Calculated properties

Q: What does DFT (r2SCAN) give for Sr2IrGa3 in P63/mmc?
A: The field gradient Vzz (Sr) is 5.24 ×10²¹ V/m², the field gradient's asymmetry (Sr) is 0.00, the quadrupole coupling size (Sr) is 38.7 MHz, the highest NQR line (Sr) is 6.45 MHz, the field gradient Vzz (Ga) is -9.70 ×10²¹ V/m² and the field gradient's asymmetry (Ga) is 0.25.

Q: What does r2SCAN+rVV10 give for monoclinic C12H15Cl2NO2S in #9?
A: The field gradient Vzz (N) is -10.1 ×10²¹ V/m², the field gradient's asymmetry (N) is 0.39, the quadrupole coupling size (N) is 4.99 MHz, the highest NQR line (N) is 4.23 MHz, the field gradient Vzz (S) is 2.26 ×10²¹ V/m² and the field gradient's asymmetry (S) is 0.61.

Task: estimate the DFT (r2SCAN) result for monoclinic Rb3TcN3 in #14.
Answer: field gradient Vzz (Tc) -7.15 ×10²¹ V/m², field gradient's asymmetry (Tc) 0.70, quadrupole coupling size (Tc) 22.3 MHz and highest NQR line (Tc) 3.57 MHz

Task: estimate the DFT (r2SCAN) result for orthorhombic WRh5 in #38.
Answer: field gradient Vzz (W) -3.54 ×10²¹ V/m² and field gradient's asymmetry (W) 0.93

Q: What does DFT (r2SCAN) give for tetragonal TaMoN in #129?
A: The field gradient Vzz (Ta) is 4.03 ×10²¹ V/m², the field gradient's asymmetry (Ta) is 0.00, the quadrupole coupling size (Ta) is 309 MHz, the highest NQR line (Ta) is 66.2 MHz, the field gradient Vzz (Mo) is 5.26 ×10²¹ V/m² and the field gradient's asymmetry (Mo) is 0.00.

Q: What does r2SCAN+U+rVV10 give for triclinic CoSb2O3Br2 in #2?
A: The field gradient Vzz (Co) is -6.14 ×10²¹ V/m², the field gradient's asymmetry (Co) is 0.43, the quadrupole coupling size (Co) is 62.3 MHz and the highest NQR line (Co) is 13.1 MHz.

Task: estimate the DFT (r2SCAN) result for trigonal Sr6Rh2Pd in #162.
Answer: field gradient Vzz (Sr) 5.08 ×10²¹ V/m², field gradient's asymmetry (Sr) 0.75, quadrupole coupling size (Sr) 37.5 MHz, highest NQR line (Sr) 5.95 MHz, field gradient Vzz (Rh) -0.41 ×10²¹ V/m² and field gradient's asymmetry (Rh) 0.00

Q: What does DFT (r2SCAN) give for monoclinic LiSbSeS in #9?
A: The field gradient Vzz (Li) is 0.05 ×10²¹ V/m², the field gradient's asymmetry (Li) is 0.33, the quadrupole coupling size (Li) is 0.049 MHz, the highest NQR line (Li) is 0.025 MHz, the field gradient Vzz (Sb) is -23.6 ×10²¹ V/m² and the field gradient's asymmetry (Sb) is 0.13.

Task: estimate the r2SCAN+rVV10 result for trigonal CsLaMgI6 in #149.
Answer: field gradient Vzz (Cs) -2.69 ×10²¹ V/m², field gradient's asymmetry (Cs) 0.00, quadrupole coupling size (Cs) 0.223 MHz, highest NQR line (Cs) 0.048 MHz, field gradient Vzz (La) 1.44 ×10²¹ V/m² and field gradient's asymmetry (La) 0.00

Q: What does r2SCAN+U give for monoclinic MgV3O8 in #15?
A: The field gradient Vzz (Mg) is 1.79 ×10²¹ V/m², the field gradient's asymmetry (Mg) is 0.67, the quadrupole coupling size (Mg) is 8.63 MHz and the highest NQR line (Mg) is 2.41 MHz.

Task: estimate the DFT (r2SCAN) result for In2SiF6 in P-3m1.
Answer: field gradient Vzz (F) 11.0 ×10²¹ V/m² and field gradient's asymmetry (F) 0.17

Task: estimate the DFT (r2SCAN) result for Ca2RhZn3 in P63/mmc.
Answer: field gradient Vzz (Ca) 1.05 ×10²¹ V/m², field gradient's asymmetry (Ca) 0.00, quadrupole coupling size (Ca) 1.03 MHz, highest NQR line (Ca) 0.221 MHz, field gradient Vzz (Rh) -6.38 ×10²¹ V/m² and field gradient's asymmetry (Rh) 0.00